Computed values

- tetragonal P42/nmc Hf0.5Zr0.5O2 with Al and P substituting 6.25% and 6.25% of the cations, respectively, stress-free, one quasi-random Hf14Zr14Al2P2O64 cell: r2SCAN+rVV10 (remark: the tetragonal cell is distorted, and is tetragonal only on average) average dynamical charge of Al, Born (transverse) 3.21 e, average dynamical charge of Hf, Born (transverse) 5.21 e, average dynamical charge of Zr, Born (transverse) 5.31 e, average dynamical charge of P, Born (transverse) 4.10 e, average dynamical charge of O, Born (transverse) -2.53 e
- aluminum and titanium co-doped monoclinic Hf0.5Zr0.5O2 (P21/c) on 6.25% and 3.12% of cation sites respectively, with 1.56% of O sites vacant for charge compensation, stress-free, one quasi-random Zr15Hf14Al2TiO63 cell: r2SCAN+rVV10 average dynamical charge of Al, Born (transverse) 3.31 e, average dynamical charge of Hf, Born (transverse) 5.15 e, average dynamical charge of Zr, Born (transverse) 5.21 e, average dynamical charge of Ti, Born (transverse) 5.18 e, average dynamical charge of O, Born (transverse) -2.57 e